Computed values

At the r²SCAN level, an In atom (with a share of the trapped electrons; neighbours O at 2.16, 2.20, 2.25 and 2.30 Å; nearest metal Zn at 2.64 Å; 5.22 Å from the defect) at interstitial H (charge -1; as a hydroxyl; nearest metals Ga at 2.5 Å, Ga at 2.6 Å, Zn at 2.6 Å, Ga at 2.8 Å and Zn at 2.9 Å) in a-InGaZnO4 (cooling rate 270 K/ps) (remark: not checked against measurements; a learned potential made the glass; it may ionize in a larger cell; metals trap two of the electrons, and in HSE06 such forms are almost never as stable as charge +1; without the cell's charged background, about 0.2 eV higher per unit of positive charge; with the core hole its sign may differ) shows an initial-state In 1s binding-energy shift (relative to its element's mean in the defect-free film) of -0.11 eV and an initial-state In 1s binding-energy shift (relative to the same atom without the defect) of -0.49 eV.